## isolated neutral Zr–I atom pair, lowest electronic state found, classical scattering by the repulsive part of the potential, by centre-of-mass energy
scalar-relativistic Hartree-Fock results
remark: not checked against measurements
momentum transfer cross-section σ_mt at a collision energy of 100 eV: 5.94 Å²
momentum transfer cross-section σ_mt at a collision energy of 300 eV: 3.61 Å²
momentum transfer cross-section σ_mt at a collision energy of 1000 eV: 1.92 Å²
momentum transfer cross-section σ_mt at a collision energy of 3000 eV: 1.03 Å²

## isolated neutral Rh–La atom pair, lowest electronic state found, classical scattering by the repulsive part of the potential, by centre-of-mass energy
scalar-relativistic MP2 results
remark: not checked against measurements; less sure, as one determinant describes the pair poorly; far from CCSD(T), as second order isn't enough
momentum transfer cross-section σ_mt at a collision energy of 100 eV: 4.94 Å²
momentum transfer cross-section σ_mt at a collision energy of 300 eV: 3.40 Å²
momentum transfer cross-section σ_mt at a collision energy of 1000 eV: 1.99 Å²

## system of two uncharged Pt atoms in free space, lowest electronic state found, classical scattering by the repulsive part of the potential, by centre-of-mass energy
scalar-relativistic Hartree-Fock results
remark: not checked against measurements
momentum transfer cross-section σ_mt at a collision energy of 100 eV: 5.64 Å²
momentum transfer cross-section σ_mt at a collision energy of 300 eV: 3.77 Å²
momentum transfer cross-section σ_mt at a collision energy of 1000 eV: 2.27 Å²
momentum transfer cross-section σ_mt at a collision energy of 3000 eV: 1.34 Å²

## isolated neutral Kr–Bi atom pair, lowest electronic state found, classical scattering by the repulsive part of the potential, by centre-of-mass energy
scalar-relativistic LDA results
remark: not checked against measurements
momentum transfer cross-section σ_mt at a collision energy of 100 eV: 5.70 Å²
momentum transfer cross-section σ_mt at a collision energy of 300 eV: 3.57 Å²
momentum transfer cross-section σ_mt at a collision energy of 1000 eV: 2.01 Å²
momentum transfer cross-section σ_mt at a collision energy of 3000 eV: 1.09 Å²

## isolated neutral Br–I atom pair, lowest electronic state found, classical scattering by the repulsive part of the potential, by centre-of-mass energy
scalar-relativistic ωB97M-V results
remark: not checked against measurements
momentum transfer cross-section σ_mt at a collision energy of 100 eV: 5.36 Å²
momentum transfer cross-section σ_mt at a collision energy of 300 eV: 3.31 Å²
momentum transfer cross-section σ_mt at a collision energy of 1000 eV: 1.81 Å²
momentum transfer cross-section σ_mt at a collision energy of 3000 eV: 0.944 Å²

## isolated neutral Mg–Ir atom pair, lowest electronic state found, classical scattering by the repulsive part of the potential, by centre-of-mass energy
scalar-relativistic Hartree-Fock results
remark: not checked against measurements
momentum transfer cross-section σ_mt at a collision energy of 100 eV: 3.81 Å²
momentum transfer cross-section σ_mt at a collision energy of 300 eV: 2.32 Å²
momentum transfer cross-section σ_mt at a collision energy of 1000 eV: 1.19 Å²
momentum transfer cross-section σ_mt at a collision energy of 3000 eV: 0.600 Å²

## isolated neutral F–Nb atom pair, lowest electronic state found, classical scattering by the repulsive part of the potential, by centre-of-mass energy
scalar-relativistic CCSD(T) results
remark: not checked against measurements
momentum transfer cross-section σ_mt at a collision energy of 100 eV: 2.68 Å²
momentum transfer cross-section σ_mt at a collision energy of 300 eV: 1.65 Å²
momentum transfer cross-section σ_mt at a collision energy of 1000 eV: 0.846 Å²

## isolated neutral Tc–Te atom pair, lowest electronic state found, classical scattering by the repulsive part of the potential, by centre-of-mass energy
scalar-relativistic PBE0 results
remark: not checked against measurements
momentum transfer cross-section σ_mt at a collision energy of 100 eV: 5.46 Å²
momentum transfer cross-section σ_mt at a collision energy of 300 eV: 3.49 Å²
momentum transfer cross-section σ_mt at a collision energy of 1000 eV: 1.92 Å²
momentum transfer cross-section σ_mt at a collision energy of 3000 eV: 1.05 Å²

## isolated neutral Ar–Pd atom pair, lowest electronic state found, classical scattering by the repulsive part of the potential, by centre-of-mass energy
scalar-relativistic MP2 results
remark: not checked against measurements
momentum transfer cross-section σ_mt at a collision energy of 100 eV: 3.86 Å²
momentum transfer cross-section σ_mt at a collision energy of 300 eV: 2.40 Å²
momentum transfer cross-section σ_mt at a collision energy of 1000 eV: 1.31 Å²
momentum transfer cross-section σ_mt at a collision energy of 3000 eV: 0.639 Å²

## isolated neutral Al–Kr atom pair, lowest electronic state found, classical scattering by the repulsive part of the potential, by centre-of-mass energy
scalar-relativistic ωB97M-V results
remark: not checked against measurements
momentum transfer cross-section σ_mt at a collision energy of 100 eV: 3.80 Å²
momentum transfer cross-section σ_mt at a collision energy of 300 eV: 2.06 Å²
momentum transfer cross-section σ_mt at a collision energy of 1000 eV: 1.00 Å²
momentum transfer cross-section σ_mt at a collision energy of 3000 eV: 0.457 Å²

## isolated neutral Rb–La atom pair, lowest electronic state found, classical scattering by the repulsive part of the potential, by centre-of-mass energy
scalar-relativistic ωB97M-V results
remark: not checked against measurements
momentum transfer cross-section σ_mt at a collision energy of 100 eV: 5.93 Å²
momentum transfer cross-section σ_mt at a collision energy of 300 eV: 3.57 Å²
momentum transfer cross-section σ_mt at a collision energy of 1000 eV: 1.88 Å²
momentum transfer cross-section σ_mt at a collision energy of 3000 eV: 0.998 Å²

## an isolated pair of neutral B and Ag atoms, lowest electronic state found, classical scattering by the repulsive part of the potential, by centre-of-mass energy
scalar-relativistic MP2 results
remark: not checked against measurements
momentum transfer cross-section σ_mt at a collision energy of 100 eV: 2.35 Å²
momentum transfer cross-section σ_mt at a collision energy of 300 eV: 1.39 Å²
momentum transfer cross-section σ_mt at a collision energy of 1000 eV: 0.644 Å²
momentum transfer cross-section σ_mt at a collision energy of 3000 eV: 0.277 Å²

## isolated neutral Al–S atom pair, lowest electronic state found, classical scattering by the repulsive part of the potential, by centre-of-mass energy
scalar-relativistic ωB97M-V results
remark: not checked against measurements
momentum transfer cross-section σ_mt at a collision energy of 100 eV: 2.86 Å²
momentum transfer cross-section σ_mt at a collision energy of 300 eV: 1.51 Å²
momentum transfer cross-section σ_mt at a collision energy of 1000 eV: 0.697 Å²
momentum transfer cross-section σ_mt at a collision energy of 3000 eV: 0.280 Å²

## isolated neutral He–Os atom pair, lowest electronic state found, classical scattering by the repulsive part of the potential, by centre-of-mass energy
scalar-relativistic MP2 results
remark: not checked against measurements
momentum transfer cross-section σ_mt at a collision energy of 100 eV: 1.67 Å²
momentum transfer cross-section σ_mt at a collision energy of 300 eV: 0.900 Å²
momentum transfer cross-section σ_mt at a collision energy of 1000 eV: 0.394 Å²
momentum transfer cross-section σ_mt at a collision energy of 3000 eV: 0.158 Å²

## isolated neutral Mg–Te atom pair, lowest electronic state found, classical scattering by the repulsive part of the potential, by centre-of-mass energy
scalar-relativistic ωB97M-V results
remark: not checked against measurements
momentum transfer cross-section σ_mt at a collision energy of 100 eV: 3.83 Å²
momentum transfer cross-section σ_mt at a collision energy of 300 eV: 2.29 Å²
momentum transfer cross-section σ_mt at a collision energy of 1000 eV: 1.16 Å²

## isolated neutral Li–Pt atom pair, lowest electronic state found, classical scattering by the repulsive part of the potential, by centre-of-mass energy
scalar-relativistic MP2 results
remark: not checked against measurements
momentum transfer cross-section σ_mt at a collision energy of 100 eV: 2.08 Å²
momentum transfer cross-section σ_mt at a collision energy of 300 eV: 1.15 Å²
momentum transfer cross-section σ_mt at a collision energy of 1000 eV: 0.532 Å²
momentum transfer cross-section σ_mt at a collision energy of 3000 eV: 0.226 Å²